Compound	Symmetry	System	Theory	Remark	Result
sublimation 1/2 Dy2(C7H11O4)6(s) → DyC21H33O12(g) (C7H11O4 has SMILES CCOC(=O)C=C([O-])OCC)	-	crystalline molecular solid, P-1 symmetry, primitive-cell Z = 2	rev-vdW-DF2	this method missed its lab check on differences between like compounds; a free molecule wasn't fully relaxed; this functional's sublimation energies depend on the pseudopotentials	static-lattice sublimation energy 207.9 kJ mol⁻¹; estimated sublimation enthalpy ΔH_sub at 298 K (static ΔE_sub − 2RT) 202.9 kJ mol⁻¹
gas-phase dissociative ionization e⁻ + Ti(NHtBu)(OMe)3 → Ti(OMe)3⁺ + NHtBu + 2 e⁻	-	-	r2SCAN-D4//ωB97X-D3(BJ)	not checked against measurements	thermochemical onset at 0 K 9.72 eV
Nb4N3	I4/mmm	Ga interstitial (Ga_{i})	RPBE on r2SCAN geometries	not checked against measurements	solution energy of Ga relative to bulk Ga 3.80 eV
ordered GeSe0.25S0.75	P-1	P interstitial (P_{i}), chemically ordered alloy	r2SCAN+rVV10 with HSE06 band edges	a lower state may be missing; a charge may not be stable; a further charge may be stable	upper limit of the stable charge-state range 3 e
H-covered Si(110) surface, apart from the reacting sites	-	reaction Ge2H6(g) → GeH3* + GeH3* (dissociative adsorption) at two top atoms that face each other across a trough (bare Si and bare Si), periodic surface cell, 1.25 nm²	r2SCAN+rVV10	not checked against measurements	adsorption energy of the reactant before it reacts (negative values mean binding) -0.31 eV; energy of the product relative to the separated reactants -2.35 eV
ZnTe	-	vacancy on the Zn sublattice adjacent to Al on the Zn site (V_{Zn}–Al_{Zn}), charge -1, Cs symmetry, local vibrational mode: the 2nd highest of 3	r2SCAN	-	fraction of the mode's kinetic energy localized on the defect's Al atom 0.88; kinetic energy fraction of the mode localized on a Te neighbor at 2.66 Å from the defect Al 0.05; mode KE fraction on one Te at 2.67 Å from defect Al (higher of 2 values) 0.02; lower of the kinetic energy distribution (KED) fractions for the 2 tellurium atoms 2.67 Å from the defect's aluminum 0.02; tilt of the defect Al atom's oscillation direction away from ⟨100⟩ 22 °
tetragonal P4mm PbZr0.5Ti0.5O3(001) ferroelectric capacitor with Ag(001) electrodes under short-circuit boundary conditions	-	16 cation planes thick, ending in (Zr,Ti)O2 below and PbO above, ordered alloy, fcc Ag strained to fit the film, single domain, polarized away from the top interface	r2SCAN+rVV10	the same calculation in HSE06 missed its lab check; an interface reacted	φ_Bn at the interface where P points from the electrode into the film 1.52 eV; electron SBH at the interface on the head side of the polarization vector 0.32 eV; hole barrier height for polarization directed away from the interface 1.30 eV; Φ_p (P pointing toward the interface) 2.49 eV
TiC	Fm-3m	P trapped at a vacancy of C, P next to 6 Ti	r2SCAN	-	P LVM energy (lowest of 3 modes, fixed host) 56 meV; P vibrational energy ħω (middle of three modes, frozen host lattice) 56 meV; highest of the three localised-mode energies of phosphorus (frozen host) 56 meV
H ingress at the Si-terminated (021) face of ZrSi2	-	axes c < a < b, 1.6 H atoms/nm², from its most stable site up to 2.58 Å deep to that 2.58 to 5.16 Å deep, no tunneling	RPBE + harmonic transition-state theory on rescaled rev-vdW-DF2 geometries and vibrations	not checked against measurements	log₁₀ rate constant (s⁻¹) at 200 °C 8.0; log₁₀ rate constant (s⁻¹) at 300 °C 8.9; log₁₀ rate constant (s⁻¹) at 400 °C 9.5
freestanding (101)-oriented tetragonal ZrO2 (P42/nmc) thin film with a thickness of 6 cation layers	-	Ba one cation layer below the outermost, 1 Ba-for-Zr substitution and 1 missing O per 45 Å² cell, nothing adsorbed, axes of the 3.6 × 3.6 × 5.2 Å cell	r2SCAN+rVV10	not checked against measurements	layer-resolved mean bond-vector change on doping, cation layer 1 from the dopant side 0.62 Å; layer-resolved mean bond-vector change on doping, cation layer 2 from the dopant side 0.64 Å; layer-resolved mean bond-vector change on doping, cation layer 3 from the dopant side 0.32 Å; layer-resolved mean bond-vector change on doping, cation layer 4 from the dopant side 0.09 Å; layer-resolved mean bond-vector change on doping, cation layer 5 from the dopant side 0.04 Å; layer-resolved mean bond-vector change on doping, cation layer 6 from the dopant side 0.07 Å
cubic diamond (C)	-	Au on a lattice site (Au_{C}), charge -2, spin 1/2, about Cs symmetry, nucleus: C with 4 C at 1.52 to 1.55 Å, 5.36 Å from the atom with the most spin	r2SCAN on HSE06 geometries	-	∫(ρ↑ − ρ↓) dV over the atom's Voronoi cell 0.013 electrons
amorphous In-Ga-Zn oxide (In:Ga:Zn = 1:1:2)	-	Zn atom (bonded to 4 O; 3.51 Å from the defect) at an O vacancy (charge 0; the missing O was bonded to 2 Ga and 1 Zn; nearest metals Ga at 1.5 Å, Ga at 1.7 Å, Zn at 2.0 Å, Zn at 3.5 Å and Ga at 3.6 Å)	LAK on r2SCAN geometries	such values missed their lab check; a learned potential made the glass	nuclear quadrupole coupling constant C_Q of ⁶⁷Zn -12.2 MHz
fluorinated m-ZrO2(-111), F areal density 18.0 × 10¹⁴ cm⁻²	-	ligand transfer F* + TiCl4 → Cl* + TiFCl3, which hands Cl to a top Zr atom (originally bonded to 5 F and 3 O; already with 2 Cl in place of as many F), 1.33 nm^2 surface supercell	r2SCAN+rVV10	this method missed its lab check on barriers; a lower path may exist; other bonds change too; the ligand ends on another atom; the products lie above the transition state; the saddle covers only part of the step; the starting surface has a lower form; the surface is metastable, as it has a lower form	overall barrier including desorption (largest rise from any state to a later one) 1.38 eV
TaC	Fm-3m	suspended 1.04 nm diameter [110]-oriented nanowire, 24-atom Ta12C12 repeat unit	r2SCAN	-	fraction of bulk bonds broken in the ideal cut (bond cutoff 2.68 Å) 21 %; ratio of undercoordinated to total atoms N_uc/N_tot for the ideal bulk truncation 58 %
amorphous ternary oxide containing indium and gallium in a mole ratio of 1 to 5	-	Ga atom (bonded to 4 O; to 5 O without the defect; 3.80 Å from the defect) at an O vacancy holding one H (charge +1; as H on metal; the missing O was bonded to 1 In and 2 Ga; nearest metals Ga at 1.7 Å, In at 2.2 Å, Ga at 2.8 Å, Ga at 3.0 Å and Ga at 3.3 Å)	LAK on r2SCAN geometries	such values missed their lab check; a learned potential made the glass; includes a lasting rearrangement of the glass	⁷¹Ga quadrupole coupling constant (C_Q) 20.1 MHz
otherwise H-terminated 4H-SiC(0001) with bilayer steps	-	reaction GeH4(g) → GeH3* + H* (dissociative adsorption) at two neighbouring atoms of a step's edge (bare C and bare C), periodic surface cell, 2.62 nm²	ωB97M-V//r2SCAN+rVV10	r2SCAN+rVV10 missed its lab check on barriers; a spin crossing wasn't calculated; its electronic state is in doubt; the saddle covers only part of the step	transition-state energy relative to the adsorbed state 0.21 eV; E_TS − E(separated reactants) -0.08 eV; backward reaction barrier 4.06 eV; energetic span of the reaction path (largest rise from any state to a later one) 0.21 eV
monoclinic (P21/c) HfO2 with Y on 6.25% of the cation sites and Nb on 6.25% of the cation sites	-	clamped to the polar phase's (001) plane at 0% biaxial strain, in its own lowest orientation, one quasi-random Hf28Y2Nb2O64 cell	PBEsol	not checked against measurements	ΔE vs. polar Pca21 film -47.0 meV per formula unit
a-HfO2 (6.7 OH/nm²)	-	surface Hf atom (bonded to 6 O, and to I of the adsorbate; 3.1 Å below the adsorbate-free surface's top heavy atom) beside intact adsorbed SiI4, θ = 0.84 nm⁻²	HSE06 ΔSCF on r2SCAN+rVV10 geometries	its lab check passed, but had no case like this; one small patch, and a learned potential made the glass; its calibration, in a metal, may not carry over; at best metastable, as a reacted form is lower; less sure for a transition metal in a compound	binding energy E_b of the hafnium 4f7/2 level with respect to the vacuum level of the surface without adsorbates (calibrated to one measured line) 20.94 eV
amorphous ternary oxide containing indium and gallium in a mole ratio of 2 to 1	-	O atom (bonded to 2 In and 2 Ga; 2.89 Å from the defect) at an O vacancy (charge +2; the missing O was bonded to 3 In and 1 Ga; nearest metals In at 2.3 Å, Ga at 2.4 Å, In at 2.5 Å, In at 3.2 Å and Ga at 3.5 Å)	r2SCAN	not checked against measurements; a learned potential made the glass; without the cell's charged background, about 0.2 eV higher per unit of positive charge; with the core hole its sign may differ	initial-state O 1s core-level binding energy shift relative to the O average in the defect-free film 0.47 eV; initial-state ΔBE(O 1s) vs. the same atom without the defect 0.20 eV
orthorhombic Sb2Se3	Pnma	Ge on Se's site, on the 4c site with 3 Sb neighbours at a mean 2.87 Å, in the growth that favours it most, with chemical potentials relative to the elements of 0 eV for Ge and -0.48 eV for Se	r2SCAN+rVV10 with HSE06 band edges	not checked against measurements	formation energy at the VBM for charge state +4 -1.05 eV; formation energy at the VBM for charge state +3 -0.29 eV; formation energy at the VBM for charge state +2 -0.07 eV; formation energy at the VBM for charge state +1 0.83 eV; formation energy at the VBM for charge state 0 1.11 eV; formation energy at the VBM for charge state -1 2.26 eV
zircon-type HfSiO4	-	Cu on the Hf site (Cu_{Hf}), charge +1, spin 2, about C1 symmetry, nucleus: Cu with 5 O at 1.93 to 2.06 Å, part of the defect and with the most spin	DD-PBE0 on HSE06 geometries	transition-metal guests' couplings missed their lab check; a lower, rearranged state exists; the orbital term is left out, and may be large	dipolar ⁶³Cu hyperfine coupling A_dip (A∥ = A_iso + 2A_dip) 11.9 MHz
cubic Sc2O3	Ia-3	Nb on Sc's site, on the 8a site with 6 O neighbours at a mean 2.12 Å	r2SCAN	-	nearest-neighbour Nb–O distance, charge state +2 1.99 Å; Nb dopant offset from the lattice site at q = +2 0.01 Å; nearest-neighbour Nb–O distance, charge state 0 2.13 Å; Nb dopant offset from the lattice site at q = 0 0.01 Å; nearest-neighbour Nb–O distance, charge state -1 2.23 Å; Nb dopant offset from the lattice site at q = -1 0.01 Å
polar orthorhombic Hf0.5Zr0.5O2 (space group 29) with cation-site Sc at 12.5% and compensating O vacancies on 3.12% of the O sublattice	-	-2% biaxially strained (001) film, disorder represented by a single Hf14Zr14Sc4O62 SQS, concerted polarization flip along the tetragonal pathway	r2SCAN	the same calculation in r2SCAN+rVV10 missed its lab check; the polar phase is strongly distorted; real films switch at far lower fields	E_c (intrinsic, max. path slope, forward) 7.2 MV/cm; backward-switching intrinsic E_c, from the steepest gradient of the energy–polarization path 5.9 MV/cm
hydroxylated α-Al2O3(1-102), with 4.1 terminal OH and 4.1 bridging OH per nm²	-	band of the O-H stretch of hydrogen-bonded OH bonded to three Al (the 3rd highest in wavenumber of 3 such; one mode per cell) at the reacting site after the step O-H* + SiMe3(NMe2) → O-SiMe3* + HNMe2, 1.2 nm² cell	r2SCAN+rVV10	such values missed their lab check in r2SCAN+rVV10; the product may have lower forms	harmonic normal-mode frequency 2812 cm^-1; harmonic frequency of the deuterated isotopologue (D replacing H) 2055 cm^-1